Simulation summary

tetragonal CaTiO₃, +2.4% strain along [100], no Poisson relaxation by r2SCAN -> strain-induced change in total energy 5.616 meV/atom, uniaxial stress (tension positive) 6.965 GPa
monoclinic Au2 Co1 Pd1 Sn4 [C2/m, monoclinic], -0.8% isotropic strain within the (100) plane by SevenNet-l3i5 (machine-learned potential) -> strain-induced change in total energy 1.101 meV/atom, average in-plane stress (σ_xx + σ_yy)/2 (tensile > 0) -1.028 GPa